indium monobromide (Cmcm, no. 63)
functional: GLLB-SC
harmonic mean of the directional hole effective masses: 0.354 m_e

KScTi2O6 (Fm-3m, no. 225)
functional: DFT-r2SCAN
calculated band-gap energy: 1.52 eV

BaSrW2O8 (I-4, no. 82), ε_biax = +1.5% in the (001) plane
functional: DFT-PBEsol
a-axis lattice constant: 5.605 angstrom
c lattice constant: 12.02 angstrom
ρ_calc: 6.337 g/cm³
average nearest-neighbor distance: 1.936 angstrom
smallest first-neighbour distance of oxygen: 1.795 angstrom
longest O bond length in the first coordination shell: 1.798 angstrom

ordered Ta0.5Nb0.5N (Pmma, no. 51), +1% uniaxial deformation along [010]
functional: DFT-PBE
cell volume per atom: 10.8 A^3/atom

MnNi3F8 (P2/m, no. 10), ε_biax = -0.8% in the (001) plane
functional: DFT-PBEsol
maximum atom-resolved spin moment: 4.398 μ_B
strain energy: 0.654 meV atom⁻¹
average in-plane normal stress (+ tensile, − compressive): -0.904 GPa

Sn3STe2 (P-3m1), P-3m1 order with 17% unlike pairs
functional: DFT-PBE
calculated band-gap energy: 0.00 eV

CoPtPdNi (Pmmm)
functional: LAK
remark: doubtful: it includes the strain energy of another functional's geometry
E_form: -0.04 eV/atom

CdZnSSe (Pmm2, no. 25)
functional: DFT-PBE
remark: doubtful
ε_s: 10.8

rhombohedral germanium(II) telluride, under biaxial strain of -2.4% in the (10-10) plane, other dimensions fixed
functional: DFT-PBEsol
average in-plane normal stress (+ tensile, − compressive): -3.161 GPa

MgScSe2I (I-4m2, no. 119), pressurized to 6 GPa
functional: GW (G0W0 from PBE)
calculated band-gap energy: 3.15 eV

LaBi3O8 (Cm, no. 8)
functional: DFT-PBEsol
remark: doubtful
harmonic mean of the directional hole effective masses: 2.615 m_e

CoPtNi6 (P4/mmm)
functional: EAM (force field)
modulus of rigidity (Hill average): 74.82 GPa
E_Hill: 198.9 GPa
single-crystal elastic constant C11: 252.8 GPa
single-crystal elastic constant C12: 168.0 GPa
single-crystal elastic constant C13: 166.8 GPa
single-crystal elastic constant C33: 242.5 GPa

Pb2TiCrO6 (P4/mmm, no. 123)
functional: PET-OMat-S (machine-learned potential)
incompressibility: 156 GPa

Pb3Se2Te (Immm, no. 71)
functional: DFT (LDA)
remark: doubtful: it includes the strain energy of another functional's geometry
E_form: -0.45 eV/atom

MgSnTa2O8 (Amm2, no. 38)
functional: DFT-PBE
E_form: -2.30 eV/atom

Cs2LiLaI6 (Fm-3m, no. 225)
functional: SevenNet-0 (machine-learned potential)
incompressibility: 13 GPa